First-principles data

Cu8Au5Pd [#65]; EAM (force field); θD^el: 215.7 K
Ti8Ge4AlSnPb2 [C2/m]; MACE-MPA-0 (machine-learned potential); θD^el: 221.7 K
Rb4KI5 [I4/mmm]; GGA-PBEsol; θD^el: 113.2 K
GaHg2AgSe4 [#40]; PET-OMat-S (machine-learned potential); θD^el: 169.3 K
GaCoRuV [#216]; GGA-PBEsol; θD^el: 382.7 K
Sc2SbSe [#187]; GGA-PBEsol; θD^el: 341.0 K
ZnPtHf [#63]; GGA-PBEsol; θD^el: 265.1 K
Ti4Si5Ge3 [#8]; GGA-PBEsol; θD^el: 596.7 K